Crystal; Space group; experiment; Theory; Result
Cu2CdHfTe4; I-42m; -; HSEsol; "calculated least direct gap 1.61 eV; density 6.55 g/cm³"
RbMoO2; R-3m; -; r2SCAN+U; calculated least direct gap 3.42 eV
RbAlS2; Fddd; -; r2SCAN+rVV10; calculated least direct gap 3.86 eV
LiYb2Cl5; C2/c; -; HSE06 hybrid DFT; calculated least direct gap 3.79 eV
MnCl2; Pnnm; MnCl2 (scacchite, R-3m): density 2.98 g/cm³ (specific gravity); HSE06 hybrid DFT; "calculated least direct gap 4.84 eV; density 3.05 g/cm³"
Sr2La2CoN4; I4/mmm; -; r2SCAN meta-GGA; calculated least direct gap 0.73 eV
Sr(OH)2; P63mc; -; HSE06 hybrid DFT; calculated least direct gap 5.44 eV
InAsO4; Cmcm; -; r2SCANh; "calculated least direct gap 3.52 eV; density 5.40 g/cm³; energy above competing phases -84 meV/atom"